Computed values

When the reaction B-O + HCl → B-Cl + H-O of one molecule with one B-O bond in borosilicate glass with four B to 15 Si (modelled as Si30B8O72) (at one 1.36 Å bond picked for a low transition state, with the attacked B bonded to 3 O, and the leaving O to 1 B and 1 Si at an angle of 138° to the bond) is calculated with transition-state theory on r²SCAN+rVV10 (remark: not checked against measurements; the glass is a bond-switching model; the attacked bond doesn't fully break; no tunnelling or back reaction), the log10(A/s⁻¹) at 25 °C (ZPE term included in A) is 12.3, the intrinsic rate constant at 400 °C with the molecule in place at the bond (log10 of the value in s⁻¹) is 4.7, the log10 of the reaction rate per bond in s⁻¹ at 400 °C, in equilibrium with the gas at 1 bar is 1.6, the log10(A/s⁻¹) at 400 °C (ZPE term included in A) is 11.8, the intrinsic rate constant at 900 °C with the molecule in place at the bond (log10 of the value in s⁻¹) is 7.6 and the log10 of the reaction rate per bond in s⁻¹ at 900 °C, in equilibrium with the gas at 1 bar is 3.4.
We ran transition-state theory on r²SCAN+rVV10 on the reaction Si-O + H2 → Si-H + H-O of one molecule with one Si-O bond in low-density amorphous form of SiO$_{2}$ (at one 1.61 Å bond picked as typical, with the attacked Si bonded to 4 O, and the leaving O to 2 Si at an angle of 125° to the bond) (remark: not checked against measurements; the glass is a bond-switching model; leaves out any barrier to the bond's final parting; no tunnelling or back reaction) and found that its log10(A/s⁻¹) at 25 °C (ZPE term included in A) is 11.0, its intrinsic rate constant at 400 °C with the molecule in place at the bond (log10 of the value in s⁻¹) is -8.7, its log10 of the reaction rate per bond in s⁻¹ at 400 °C, in equilibrium with the gas at 1 bar is -13.6, its log10(A/s⁻¹) at 400 °C (ZPE term included in A) is 11.1, its intrinsic rate constant at 900 °C with the molecule in place at the bond (log10 of the value in s⁻¹) is -0.4 and its log10 of the reaction rate per bond in s⁻¹ at 900 °C, in equilibrium with the gas at 1 bar is -5.1.
We ran transition-state theory on r²SCAN+rVV10 on the reaction Si-O + CH3OH → Si-OCH3 + H-O of one molecule with one Si-O bond in organosilicate glass (SiCOH) with one methyl group to each Si (modelled as Si22C22O33H66) (at one 1.63 Å bond picked as typical, with the attacked Si bonded to 3 O and 1 C, and the leaving O to 2 Si at an angle of 130° to the bond) (remark: not checked against measurements; the glass is a bond-switching model; no tunnelling or back reaction) and found that its log10(A/s⁻¹) at 25 °C (ZPE term included in A) is 13.6, its intrinsic rate constant at 400 °C with the molecule in place at the bond (log10 of the value in s⁻¹) is -1.4, its log10 of the reaction rate per bond in s⁻¹ at 400 °C, in equilibrium with the gas at 1 bar is -6.3, its log10(A/s⁻¹) at 400 °C (ZPE term included in A) is 12.8, its intrinsic rate constant at 900 °C with the molecule in place at the bond (log10 of the value in s⁻¹) is 4.4 and its log10 of the reaction rate per bond in s⁻¹ at 900 °C, in equilibrium with the gas at 1 bar is -1.6.